Simulation summary

## orthorhombic MgAg2 in Immm
DFT-PBE results
electronic density of states near the Fermi level (within about 0.2 eV): 0.292 states/eV per atom
mean Fermi speed: 12.39 10⁵ m/s

## InSb, thin (100)-oriented layer, ~8 Å thick, outermost Sb replaced by P
DFT-PBE results
electronic density of states near the Fermi level (within about 0.2 eV): 0.639 states/eV per atom

## trigonal CoNi2Al3 (10-10) in P-3m1, 7.0-Å-thick slab
r2SCAN+rVV10 results
electronic density of states near the Fermi level (within about 0.2 eV): 0.554 states/eV per atom

## hcp Li (0001) in P63/mmc, 5.1-Å-thick slab
DFT-PBEsol results
electronic density of states near the Fermi level (within about 0.2 eV): 0.536 states/eV per atom

## PdAuSn2 in P-3m1
DFT-PBEsol results
electronic density of states near the Fermi level (within about 0.2 eV): 0.337 states/eV per atom
mean Fermi speed: 9.895 10⁵ m/s

## fluorite-type CoSi2 (110), 5.7-Å-thick slab
DFT-PBE results
electronic density of states near the Fermi level (within about 0.2 eV): 0.494 states/eV per atom

## AuNiSn, thin (001)-oriented layer, ~12 Å thick
AM05 results
electronic density of states near the Fermi level (within about 0.2 eV): 0.695 states/eV per atom

## Ru2CoCuAl2 in Cmmm, (100) surface, 8.2 Å film
WC results
electronic density of states near the Fermi level (within about 0.2 eV): 1.108 states/eV per atom
spin polarisation near the Fermi level: -33.61 %
highest spin magnetic moment among all atomic sites: 1.430 μB

## orthorhombic NbIrSi (100) in Pnma, 12.8-Å-thick slab
PW91 results
electronic density of states near the Fermi level (within about 0.2 eV): 0.442 states/eV per atom

## TiHfCN in P4/mmm, (110) surface, 6.8 Å film
DFT-PBE results
electronic density of states near the Fermi level (within about 0.2 eV): 0.291 states/eV per atom

## orthorhombic YTlGe (010) in Cmcm, 10.3-Å-thick slab
DFT-PBE results
remark: doubtful
electronic density of states near the Fermi level (within about 0.2 eV): 0.532 states/eV per atom

## orthorhombic Ru2CoNi (110) in Pmmm, 4.2-Å-thick slab
DFT-PBEsol results
electronic density of states near the Fermi level (within about 0.2 eV): 1.322 states/eV per atom
spin polarisation near the Fermi level: -4.48 %
highest spin magnetic moment among all atomic sites: 1.093 μB

## orthorhombic CuInAl (110) in Fmmm, 4.4-Å-thick slab
DFT-PBEsol results
electronic density of states near the Fermi level (within about 0.2 eV): 0.468 states/eV per atom

## Nb2MoN3 in Cmcm, (100) surface, 13.1 Å film
DFT (LDA) results
electronic density of states near the Fermi level (within about 0.2 eV): 0.445 states/eV per atom

## Ag (110), 11.7-Å-thick slab
DFT-PBE results
electronic density of states near the Fermi level (within about 0.2 eV): 0.335 states/eV per atom

## Au in Fm-3m
WC results
electronic density of states near the Fermi level (within about 0.2 eV): 0.285 states/eV per atom
mean Fermi speed: 13.35 10⁵ m/s

## hexagonal TiCrP in P-62m
DFT (LDA) results
electronic density of states near the Fermi level (within about 0.2 eV): 0.548 states/eV per atom

## orthorhombic Ta2W (100) in Fmmm, 6.4-Å-thick slab
DFT-PBEsol results
electronic density of states near the Fermi level (within about 0.2 eV): 1.435 states/eV per atom

## trigonal MoCrC2 (10-10) in P-3m1, 7.3-Å-thick slab
DFT-PBEsol results
remark: doubtful
electronic density of states near the Fermi level (within about 0.2 eV): 0.537 states/eV per atom

## WTiO4 in Cmmm, (010) surface, 3.5 Å film
DFT-PBE results
electronic density of states near the Fermi level (within about 0.2 eV): 0.749 states/eV per atom

## trigonal Pt2Ga3 (0001) in P-3m1, 10.5-Å-thick slab
DFT-PBEsol results
remark: doubtful
electronic density of states near the Fermi level (within about 0.2 eV): 0.243 states/eV per atom

## monoclinic NbWS2Se2 in Cm
PBE+D3(BJ) results
electronic density of states near the Fermi level (within about 0.2 eV): 0.486 states/eV per atom

## Mn3Sn in P63/mmc
DFT-PBEsol results
remark: doubtful
electronic density of states near the Fermi level (within about 0.2 eV): 0.961 states/eV per atom
spin polarisation near the Fermi level: 17.75 %

## orthorhombic NiSi (010) in Pmmn, 8.2-Å-thick slab
vdW-DF2 results
electronic density of states near the Fermi level (within about 0.2 eV): 0.388 states/eV per atom